DFT results

HgAl2S4 (Fd-3m), (210) surface by DFT-r2SCAN -> surface energy 0.55 J m-2
Sr2GeS4 (P21/m) by DFT-r2SCAN -> formation energy from the elements -1.64 eV/atom